| Crystal | System | Functional | Remark | Result |
|---|---|---|---|---|
| gas-phase reaction Ni(acac)2 + H2 → NiH(acac) + Hacac | acac: acetylacetonato | transition-state theory on PBE0-D3(BJ) | not checked against measurements; the saddle lies below the separated products; a ground state's spin is unsure; the products need a change of spin; oxidative addition wasn't searched | log10 of the rate per molecule in s⁻¹ at a co-reactant partial pressure of 100 Pa and 200 °C -8.1; log10 of the rate per molecule in s⁻¹ at a co-reactant partial pressure of 100 Pa and 300 °C -5.9; log10 of the rate per molecule in s⁻¹ at a co-reactant partial pressure of 100 Pa and 400 °C -4.3 |
| the gas-phase reaction RuF5 + H2 → RuHF4 + HF | - | transition-state theory on ωB97M(2)//PBE0-D3(BJ) | not checked against measurements; oxidative addition wasn't searched | log10 of the rate per molecule in s⁻¹ at a co-reactant partial pressure of 100 Pa and 200 °C -1.5; log10 of the rate per molecule in s⁻¹ at a co-reactant partial pressure of 100 Pa and 300 °C -0.5; log10 of the rate per molecule in s⁻¹ at a co-reactant partial pressure of 100 Pa and 400 °C 0.1 |
| the gas-phase reaction SiHMe(OEt)2 + NH3 → SiH(NH2)(OEt)2 + CH4 | - | transition-state theory on PBE0-D3(BJ) | not checked against measurements; the barrier from the reactants' complex may be much higher | log10 of the rate per molecule in s⁻¹ at a co-reactant partial pressure of 100 Pa and 200 °C -19.0; log10 of the rate per molecule in s⁻¹ at a co-reactant partial pressure of 100 Pa and 300 °C -15.4; log10 of the rate per molecule in s⁻¹ at a co-reactant partial pressure of 100 Pa and 400 °C -12.9 |
| gas-phase reaction RuCp(allyl)(CO) + H2 → RuCpH(CO) + propene | - | transition-state theory on PBE0-D3(BJ) | not checked against measurements; oxidative addition wasn't searched | log10 of the rate per molecule in s⁻¹ at a co-reactant partial pressure of 100 Pa and 200 °C -14.4; log10 of the rate per molecule in s⁻¹ at a co-reactant partial pressure of 100 Pa and 300 °C -11.1; log10 of the rate per molecule in s⁻¹ at a co-reactant partial pressure of 100 Pa and 400 °C -8.8 |
| gas-phase reaction Hf(OEt)4 + NH3 → Hf(NH2)(OEt)3 + EtOH | - | transition-state theory on CCSD(T)//PBE0-D3(BJ) | not checked against measurements; the saddle lies below the separated products; the barrier from the reactants' complex may be much higher | log10 of the rate per molecule in s⁻¹ at a co-reactant partial pressure of 100 Pa and 200 °C -4.0; log10 of the rate per molecule in s⁻¹ at a co-reactant partial pressure of 100 Pa and 300 °C -3.1; log10 of the rate per molecule in s⁻¹ at a co-reactant partial pressure of 100 Pa and 400 °C -2.5 |
| gas-phase reaction TiBr4 + SiH4 → TiHBr3 + SiH3Br | - | transition-state theory on r2SCAN-D4//PBE0-D3(BJ) | not checked against measurements | log10 of the rate per molecule in s⁻¹ at a co-reactant partial pressure of 100 Pa and 200 °C -9.8; log10 of the rate per molecule in s⁻¹ at a co-reactant partial pressure of 100 Pa and 300 °C -7.5; log10 of the rate per molecule in s⁻¹ at a co-reactant partial pressure of 100 Pa and 400 °C -5.8 |
| gas-phase reaction SiBr4 + NH3 → SiBr3(NH2) + HBr | - | transition-state theory on ωB97M(2)//PBE0-D3(BJ) | not checked against measurements; the barrier from the reactants' complex may be much higher | log10 of the rate per molecule in s⁻¹ at a co-reactant partial pressure of 100 Pa and 200 °C -4.0; log10 of the rate per molecule in s⁻¹ at a co-reactant partial pressure of 100 Pa and 300 °C -2.8; log10 of the rate per molecule in s⁻¹ at a co-reactant partial pressure of 100 Pa and 400 °C -2.0 |
| gas-phase reaction MoCpMe(CO)3 + SiH4 → MoCpH(CO)3 + SiH3Me | - | transition-state theory on CCSD(T)//PBE0-D3(BJ) | not checked against measurements; oxidative addition wasn't searched | log10 of the rate per molecule in s⁻¹ at a co-reactant partial pressure of 100 Pa and 200 °C -20.2; log10 of the rate per molecule in s⁻¹ at a co-reactant partial pressure of 100 Pa and 300 °C -16.3; log10 of the rate per molecule in s⁻¹ at a co-reactant partial pressure of 100 Pa and 400 °C -13.5 |
| the gas-phase reaction Ir(EtCp)(chd) + H2 → IrH(chd) + EtCpH | chd: 1,3-cyclohexadiene | transition-state theory on CCSD(T)//PBE0-D3(BJ) | not checked against measurements; the saddle lies below the separated products; oxidative addition wasn't searched | log10 of the rate per molecule in s⁻¹ at a co-reactant partial pressure of 100 Pa and 200 °C -17.0; log10 of the rate per molecule in s⁻¹ at a co-reactant partial pressure of 100 Pa and 300 °C -12.2; log10 of the rate per molecule in s⁻¹ at a co-reactant partial pressure of 100 Pa and 400 °C -8.8 |
| the gas-phase reaction SiMe3(NMe2) + HF → SiMe2F(NMe2) + CH4 | - | transition-state theory on PBE0-D3(BJ) | not checked against measurements; the barrier from the reactants' complex may be much higher | log10 of the rate per molecule in s⁻¹ at a co-reactant partial pressure of 100 Pa and 200 °C -11.7; log10 of the rate per molecule in s⁻¹ at a co-reactant partial pressure of 100 Pa and 300 °C -9.3; log10 of the rate per molecule in s⁻¹ at a co-reactant partial pressure of 100 Pa and 400 °C -7.6 |
| the gas-phase reaction In(OtBu)3 + H2O → In(OH)(OtBu)2 + tBuOH | - | transition-state theory on ωB97M-V//PBE0-D3(BJ) | not checked against measurements; the saddle lies below the separated products; the reactants first form a complex; the barrier from the reactants' complex may be much higher | log10 of the rate per molecule in s⁻¹ at a co-reactant partial pressure of 100 Pa and 400 °C 6.5 |
| the gas-phase reaction Zn(OEt)2 + NH3 → Zn(NH2)(OEt) + EtOH | - | transition-state theory on CCSD(T)//PBE0-D3(BJ) | not checked against measurements; the saddle lies below the separated products; the reactants first form a complex; the barrier from the reactants' complex may be much higher | log10 of the rate per molecule in s⁻¹ at a co-reactant partial pressure of 100 Pa and 200 °C 3.3; log10 of the rate per molecule in s⁻¹ at a co-reactant partial pressure of 100 Pa and 300 °C 3.1; log10 of the rate per molecule in s⁻¹ at a co-reactant partial pressure of 100 Pa and 400 °C 3.1 |